Computed values

r2SCAN run on orthorhombic MgTa2N4 (Cmcm), interstitial Fe (remark: may include the filling of a band) finished: binding energy (BE) of one additional Fe atom = -1.92 eV
PBEsol run on rhombohedral ordered Hf0.5Ti0.5N (R-3m), interstitial Fe finished: binding energy (BE) of one additional Fe atom = -4.81 eV, relaxation volume of one Fe interstitial = 16.4 Å³, change in the cell's net magnetic moment due to a single iron interstitial = 0.00 μ_B
r2SCAN run on Ba3CaRu2O9 (P63/mmc), interstitial Fe finished: binding energy (BE) of one additional Fe atom = -1.54 eV, relaxation volume of one Fe interstitial = 20.6 Å³, change in the cell's net magnetic moment due to a single iron interstitial = 4 μ_B
revTPSS run on hexagonal Nb5N6 (P6_3/mcm), interstitial Fe finished: binding energy (BE) of one additional Fe atom = -1.54 eV, relaxation volume of one Fe interstitial = 3.9 Å³, change in the cell's net magnetic moment due to a single iron interstitial = 3.18 μ_B
r2SCAN+rVV10 run on tetragonal ordered Hg0.4Cd0.4Zn0.2Te (I-4m2), interstitial Fe (remark: with one Hg atom pushed out of its site, may include the filling of a band, with the framework broken) finished: binding energy (BE) of one additional Fe atom = -1.73 eV
r2SCAN run on tetragonal Hf4N5 (I4/m), interstitial Fe finished: binding energy (BE) of one additional Fe atom = -0.35 eV, relaxation volume of one Fe interstitial = -1.6 Å³, change in the cell's net magnetic moment due to a single iron interstitial = 3.66 μ_B
r2SCAN run on ferroelectric orthorhombic HfO2, interstitial Fe finished: binding energy (BE) of one additional Fe atom = -4.90 eV, relaxation volume of one Fe interstitial = 10.3 Å³, change in the cell's net magnetic moment due to a single iron interstitial = 2 μ_B
r2SCAN run on Sr3Sn5 (Cmcm), interstitial Fe (remark: with the framework broken) finished: binding energy (BE) of one additional Fe atom = -1.94 eV
r2SCAN+rVV10 run on tetragonal Hg3BeSe4 (I-42m), interstitial Fe (remark: may include the filling of a band) finished: binding energy (BE) of one additional Fe atom = -1.82 eV
r2SCAN run on delafossite YCuO2 (R-3m), interstitial Fe (remark: with one Cu atom pushed out of its site, with the framework broken) finished: binding energy (BE) of one additional Fe atom = -2.42 eV
r2SCAN run on rhombohedral HfTaC2 (R-3m), interstitial Fe finished: binding energy (BE) of one additional Fe atom = -5.19 eV, relaxation volume of one Fe interstitial = 17.4 Å³, change in the cell's net magnetic moment due to a single iron interstitial = 1.94 μ_B
LDA run on Zr6O2N (Pnnm), interstitial Fe finished: binding energy (BE) of one additional Fe atom = -1.85 eV, relaxation volume of one Fe interstitial = 12.7 Å³, change in the cell's net magnetic moment due to a single iron interstitial = 0.00 μ_B